DFT results

Formula	Case	Theory	Remark	Result
a-SiO₂ terminated by OH at an areal density of 4.1 nm⁻²	band of the Si-O stretch of OH bonded to Si (mixed with the bend of OH bonded to Si; the higher in wavenumber of 2 such; one mode per cell) at the reacting site before the step O-H* + O-Ru(C5H5)* → (O)2Ru* + CpH (earlier: RuCp2 binds at O-H and loses Cp as CpH), lateral cell size 1.5 nm²	rev-vdW-DF2	one small patch, and a learned potential made the glass	mean internuclear distance r of the bonds taking part in the stretch 1.606 Å
β-Si3N4(0001) with 6.0 NH2 and 6.0 NH per nm²	band of the less bonded N-H stretch of hydrogen-bonded NH2 bonded to Hf and Si (one mode per cell) at the reacting site before the step N-HfCl2(NH2)* + NH3 → N-HfCl(NH2)2* + HCl (earlier: HfCl4 binds at N-H and loses Cl as HCl, then NH3 replaces the grafted group's Cl with NH2, releasing HCl), 1.5 nm² cell	r²SCAN+rVV10	-	mean internuclear distance r of the bonds taking part in the stretch 1.015 Å; axial component of the bond's Cartesian interatomic force constant 40.2 eV/Å²; hydrogen-bonded H···N separation 2.25 Å
bare Ru(0001)	band of the symmetric Ru-N stretch of NH bonded to three Ru (one mode per cell) at the reacting site after the step NH2* → NH* + H* (earlier: NH2 is adsorbed alone), 1.0 nm² cell	rev-vdW-DF2	the product may have lower forms	mean internuclear distance r of the bonds taking part in the stretch 2.011 Å